| compound | space group | case | method | remark | result |
|---|---|---|---|---|---|
| Sr2Sc2O5 | P4/mmm | (100) plane strained biaxially by -2.25% | DFT-LDA | - | strain energy E_s 5.723 meV atom⁻¹; average in-plane normal stress (+ tensile, − compressive) -3.256 GPa |
| FeIr6Cu | P4/mmm | -1.2% uniaxial strain along [110] | SOGGA | doubtful | strain energy E_s -1.897 meV atom⁻¹; uniaxial stress σ (positive in tension) -5.375 GPa |
| In3Sb2As | I4/mmm | +0.8% [110] uniaxial strain | PET-OMat-S (machine-learned potential) | - | strain energy E_s 0.491 meV atom⁻¹; uniaxial stress σ (positive in tension) 0.716 GPa |
| TiVO4 | I-4m2 | +1.5% biaxial strain in the (001) plane | PET-OMat-S (machine-learned potential) | - | strain energy E_s 4.274 meV atom⁻¹; average in-plane normal stress (+ tensile, − compressive) 3.727 GPa |